Calculated properties

Crystal	Space group	Case	Functional	Remark	Result
Mg2LaZn2	-	(100) film, about 9 Å thick (on the ordered crystal's own axes)	DFT (PBEsol)	-	density of states within about 0.2 eV of the Fermi level 0.829 states/eV per atom
CaZn$_3$Ge$_2$	C2/m, no. 12	-	r²SCAN+rVV10	-	volume 18.4 Å³ per atom
Nb$_5$Mo$_4$Ru	P4/mmm, no. 123	-	r2SCAN meta-GGA	-	energy of formation -0.19 eV per atom
Ga3Al3P2As4	Pm	Sn substituting for As (site 4 of 4), 1 in 8	DFT (PBEsol)	-	theoretical widest gap near the Fermi level 0.262 eV; theoretical gap between filled and empty levels 0.000 eV
MgLaZn$_2$In(100) surface	I$\bar{4}$m2, no. 119	thickness t = 4.4 Å	DFT (PBEsol)	-	work function 3.76 eV
TiNiSi4	C2/m	neutral Ni-on-Si antisite (next to 1 Ni, 3 Si and 3 Ti), 36-atom cell, from the pure elements	HSE06 hybrid DFT	doubtful: it includes the strain energy of another functional's geometry	defect formation energy 0.30 eV
L12 Fe$_3$Ga	-	palladium replacing iron, 1 of 24 replaced	HSE06 hybrid DFT	-	density of states within about 0.4 eV of the Fermi level 0.349 states/eV per atom; spin polarisation near the Fermi level -35.02 %; net spin moment of the cell 61.25 μB; largest spin moment on one atom 2.929 μB
V$_3$GaN	Cmcm, no. 63	-	SevenNet-l3i5 (machine-learned potential)	-	volume 12.1 Å³ per atom